First-principles data

Calculations on monoclinic ordered Ga1.5Al0.5O3 in Cm, #8 with MACE-MPA-0+D3(BJ) (machine-learned potential) yield a formation energy per atom of -2.38 eV atom⁻¹.

With PBEsol, we obtain for tetragonal TaScO4 in P-4m2, #115 a formation energy per atom of -3.14 eV atom⁻¹.

Calculations on monoclinic TiHfSe2Te2 in P2/m, #10 with PBEsol yield a formation energy per atom of -0.97 eV atom⁻¹.

With PBE, we obtain for monoclinic GaIn5P2As4 in Cm, #8 a formation energy per atom of -0.24 eV atom⁻¹.

Calculations on Pb4Mn4PAs3 in Pmm2 with PW91 (remark: doubtful: it includes the strain energy of another functional's geometry) yield a formation energy per atom of -0.03 eV atom⁻¹.

With PBE+U, we obtain for Sr5Mn2InO10 in I4/mmm a formation energy per atom of -2.62 eV atom⁻¹.

With PBE, we obtain for Nd2Ni2In in P4/mbm a formation energy per atom of -0.44 eV atom⁻¹.

Calculations on orthorhombic NiCoFe in Imm2, #44 with PBE (remark: doubtful: it includes the strain energy of another functional's geometry) yield a formation energy per atom of 0.01 eV atom⁻¹.

With PBEsol, we obtain for orthorhombic WTiCo2O8 in Amm2, #38 (remark: not the ground state; doubtful: it includes the strain energy of another functional's geometry) a formation energy per atom of -1.65 eV atom⁻¹.

Calculations on InGaO3 in C2/m with SevenNet-0 (machine-learned potential) yield a formation energy per atom of -1.66 eV atom⁻¹.

Calculations on trigonal AlGaNSb in P3m1, #156 with LDA yield a formation energy per atom of -0.22 eV atom⁻¹.

With r2SCAN, we obtain for monoclinic AgPt in Pm, #6 (remark: doubtful: it includes the strain energy of another functional's geometry) a formation energy per atom of -0.02 eV atom⁻¹.